DFT results

DD-r²SCAN predicts that Si on Hf's site next to a vacancy of O in HfZrO4 in Pc (on the O site with 2 Hf + 1 Zr neighbours at a mean 2.11 Å, net spin 0 μB at charge 0 and 1 μB at charge -1, in a metastable form at charge 0) (remark: one vibration describes it poorly; such values missed their lab check) has a dimensionless Huang–Rhys coupling constant S for the defect relaxing in charge state 0 from its charge -1 geometry of 22, a ħω_eff, charge state q = 0, along the 0/-1 configuration coordinate of 43 meV, a dimensionless Huang–Rhys coupling constant S for the defect relaxing in charge state -1 from its charge 0 geometry of 34 and a ħω_eff, charge state q = -1, along the 0/-1 configuration coordinate of 28 meV. LAK on r²SCAN geometries gives a Ga atom (bonded to 4 O at 1.84 to 1.89 Å) in amorphous-phase Ga2O3 (sample 8, generated by quenching, no defect introduced) (remark: such values missed their lab check; a learned potential made the glass) a ⁷¹Ga QCC (C_Q) of 9.8 MHz. DFT (r2SCAN) gives W diffusion by exchange with a vacancy in TiSi2 in Cmcm (on the Ti site, paired with a V_Ti, axes a < c < b) (remark: not checked against measurements; an upper bound; activation energies built on it missed their lab check) an Em along [100] of 5.49 eV, an upper limit of the migration energy within the (010) plane of 5.64 eV, an upper bound on the 3D migration barrier of 6.97 eV and a highest saddle-point energy for solute jumps, relative to the most stable solute–vacancy pair of 4.70 eV. DFT (r2SCAN) gives P segregated to the coincidence interface between Cu(001) and TiN(001) (area per solute 0.83 nm², supercell with 13:9 surface cells, rotation angle 33.7°, in-plane strains in TiN of 1.5% and 1.5%) (remark: not checked against measurements; an idealized interface, with no sites tried inside the TiN) a segregation energy at the most stable site, relative to a substitutional site in bulk Cu (negative = favorable segregation) of -1.02 eV. DFT (r2SCAN) gives an O atom (bonded to 2 In and 1 Ga; 2.98 Å from the defect) at an O vacancy with one H 2.6 Å away (charge -1; as H on metal; the missing O was bonded to 1 In, 1 Ga and 1 Zn; the metals nearest to the vacant site are In at 1.5 Å, Ga at 1.6 Å, Ga at 2.6 Å, Ga at 3.5 Å and Ga at 3.6 Å) in amorphous-phase InGaZnO4 (remark: such values missed their lab check; a learned potential made the glass; the structure isn't a minimum in HSE06; metals trap two of the electrons, and in HSE06 such forms are almost never as stable as charge +1) a ¹⁷O QCC (C_Q) of 5.67 MHz and an EFG tensor asymmetry of 0.43. r²SCAN ΔSCF on r²SCAN+rVV10 geometries gives an N atom (in C2H8NOSn; bonded to H, 2 C and Sn; donating an H bond to O) of the adsorbed product of the step (O)2Sn(NMe2)2* + H2O → (O)2Sn(NMe2)(OH)* + HNMe2 (earlier: Sn(NMe2)4 binds at O-H and loses NMe2 as HNMe2, then the grafted group loses NMe2 as HNMe2 to another O-H) on rutile SnO2(110) hydroxylated to 4.7 terminal OH and 4.7 bridging OH per nm² (θ = 0.78 nm⁻²) (remark: its lab check passed, but had no case like this; one NMe2 had taken a further hydrogen beforehand, which the equation doesn't show; the product may have lower forms) a N 1s core-level binding energy (CLBE, from the surface's pre-adsorption vacuum level, aligned to one measured peak) of 405.59 eV. r²SCAN+rVV10 on rescaled rev-vdW-DF2 geometries gives substitutional Pd on one Si site 5.1 Å below the Si-terminated PtSi(011) surface (axes chosen so that b < a < c) (remark: the same calculation in rev-vdW-DF2 missed its lab check on pure metals) an E_f(Pd_Si) with respect to solid Pd and Si of 0.96 eV. DFT (r2SCAN) predicts that amorphous ZrB2 with one added Bi atom (optimized from starting points in the largest free-volume pockets, avg. over sites) (remark: a learned potential made the glass) has a Bader charge of Bi at rest of -0.54 e, a Bader volume of Bi at its equilibrium site of 25.0 Å³, a magnetic moment of Bi at its equilibrium site of 0 μB and a relaxed NN distance around Bi of 2.46 Å. hybrid DFT (HSE06) predicts that a pair made of a C dopant on a N site and a Mg dopant on a Si site (C(N)–Mg(Si)) in beta-Si3N4 (lowest-energy structure taken separately for each charge) (remark: not checked against measurements) has a lowest eigenvalue of the elastic dipole tensor in charge state -1, with the Fermi level at the VBM (positive for lattice expansion) of 4.2 eV, an intermediate principal value of the elastic dipole tensor (positive = expansive) for charge state -1, Fermi level at the VBM of 17.3 eV and a largest eigenvalue of the defect force-dipole tensor at charge -1, with the Fermi level at the valence band edge (positive when the defect expands the lattice) of 23.5 eV. HSE06 on r²SCAN geometries predicts that the Si PKA in Si2N2O (sinoite, axes c < b < a, struck atom with 3 N and 1 O bonds, 200-atom supercell at 0 K, kick tilted about 3° from [100], 59° from aiming at a bonded neighbour, straight-line impact parameter 1.5 Å relative to the N atom 0.9 Å ahead, single MD run after a 51.4 eV kick) (remark: not checked against measurements; run without spin, though a magnetic state lies lower) has a total formation energy of the relaxed residual defects of 20.59 eV. hybrid DFT (HSE06) gives Mo on Pb's site in Pb2ZrTiO6 in R3m (on the 3a site with 9 O neighbours at a mean 2.77 Å) (remark: this charge state isn't settled) a minimum Mo–O interatomic distance in charge state -3 of 2.10 Å and a displacement of Mo from the lattice site in charge state -3 of 1.43 Å. DFT (PBEsol) predicts that an α-In2Se3-type monolayer of In2SeTe2 (Se-In-Te-In-Te from the bottom) (the polar form is the one with its fourfold metal below, in a form with sixfold metals and the middle anion centred (AbCaB), on its own relaxed lattice) (remark: not checked against measurements; rough, as the gap is nearly or fully closed; the gap closes away from the polar form, so it's sensitive to the k-mesh) has an energy relative to the polar phase of -30.44 meV per 5-atom cell.